Calculated properties

crystal & space group & theory & unit-cell edge length a [Å] & cell length b [Å] & unit-cell parameter c [Å] & volumetric mass density [g/cm^3] & nearest-neighbor distance averaged over all atoms [Å] \\
\hline
HfZr$_{2}$VN$_{4}$ & Pmm2 & r²SCAN & 3.203 & 4.499 & 6.322 & 8.529 & 2.222 \\